{"formula": "the reaction Al(N(CH3)2)3Cl* → Al(N(CH3)2)2Cl* + N(CH3)2* on Al-terminated RuAl(100)", "xc": "r2SCAN+rVV10//rev-vdW-DF2", "remark": "this method puts whole depositions too far uphill", "reaction energy at infinite separation of the adsorbed species [eV]": -0.02}
{"formula": "otherwise clean silicon (001)-(2×1) surface", "case": "reaction SiHCl* → SiCl* + H* (decomposition of an adsorbed fragment; the group's H moves to a surface Si atom that is two bonds from its site) bridging the two atoms of one dimer (Si and Si), 2.36 nm² cell", "xc": "RPBE//r2SCAN+rVV10", "remark": "not checked against measurements; the path was followed in a higher electronic state", "E_rxn [eV]": 0.05}
{"formula": "Cu(111) (clean surface)", "case": "reaction Co(CO)3(NO) → Co(CO)3* + NO*, 0.88 nm² cell", "xc": "optB88-vdW//r2SCAN+rVV10", "remark": "not checked against measurements; a structure isn't fully relaxed", "reaction energy from the separated reactants to the adsorbed products [eV]": -0.83}
{"formula": "TiN(111) + 1 ML O (next-layer N sites) + 1/3 ML H (on O)", "case": "reaction Mo(CO)6 → Mo(CO)5* + CO, 0.93 nm² cell", "xc": "optB88-vdW//r2SCAN+rVV10", "remark": "not checked against measurements", "reaction energy from the separated reactants to the adsorbed products [eV]": -0.12, "reaction energy between isolated reactants and isolated products [eV]": 0.26, "gaseous product desorption energy [eV]": 0.38}
{"formula": "reaction Al(CH2CHCH2)(N(CH3)2)2* → Al(CH2CHCH2)(N(CH3)2)* + N(CH3)2* on Al/Rh-terminated RhAl(110)", "xc": "rev-vdW-DF2", "remark": "this method puts whole depositions too far uphill", "reaction energy at infinite separation of the adsorbed species [eV]": 0.22}
{"formula": "decomposition SiClI2* → SiI2* + Cl* over Si-terminated PtSi(011), indexed with b < a < c", "xc": "rev-vdW-DF2", "remark": "not checked against measurements; a bond is so stretched that an adsorbate may be little more than its pieces", "reaction energy at infinite separation of the adsorbed species [eV]": -0.16}
{"formula": "the reaction SiBr2N(CH3)2* → SiBrN(CH3)2* + Br* on Si-terminated tetragonal WSi2(112)", "xc": "rev-vdW-DF2", "remark": "not checked against measurements", "reaction energy at infinite separation of the adsorbed species [eV]": -0.18}
{"formula": "amorphous MoO3 with 4.1 OH per nm² (a model of molybdenum's native oxide)", "case": "reaction [C6H5N]H* + Hf(NMe2)4 → [C6H5N]Hf(NMe2)3* + HNMe2 (Hf(NMe2)4 = tetrakis(dimethylamido)hafnium) at a full inhibitor layer of aniline (bound by aniline + OH* → C6H6N* + H2O; 2.7 per nm²), less one molecule per cell,, 1.46 nm² cell", "xc": "rev-vdW-DF2//r2SCAN+rVV10", "remark": "not checked against measurements; one patch of a glass that a learned potential made", "reaction energy from the separated reactants to the adsorbed products [eV]": -1.27, "reaction energy between isolated reactants and isolated products [eV]": -0.68}